Calculated properties

Task: estimate the r²SCAN+U+rVV10 result for NaIn3Cr2Cl9 (space group C2/m).
Answer: Cr local moment 3.10 μ_B

Task: estimate the r2SCAN result for Sc2Co5SnB2 (space group P4/mbm, #127).
Answer: Sc local moment -0.13 μ_B and B local moment -0.03 μ_B

Q: What does r²SCAN+U+rVV10 give for Ca2NiO3Br (space group P4/nmm, #129)?
A: The Ni local moment is 1.08 μ_B.

Task: estimate the r²SCAN+U result for RbPbMoF6 (space group Imma, #74).
Answer: Mo local moment 1.71 μ_B